Simulation summary

InCuAuHf, (110)-cut slab, about 9 Å thick, with Ni for the outermost Cu
functional: DFT-PBEsol
electronic density of states near the Fermi level (within about 0.2 eV): 0.623 states/eV per atom

CaAg2In, (10-10) film, about 8 Å thick (on the ordered crystal's own axes)
functional: DFT-r2SCAN
electronic density of states near the Fermi level (within about 0.2 eV): 0.562 states/eV per atom

Cu2AgAu3 [P4/mmm, tetragonal], (110) face, 8.0 Å film
functional: r2SCAN+SOC
remark: doubtful
electronic density of states near the Fermi level (within about 0.2 eV): 0.351 states/eV per atom

Ni4ZnAl [C2/m], (100) surface, 3.8 Å film
functional: GAM
electronic density of states near the Fermi level (within about 0.2 eV): 1.032 states/eV per atom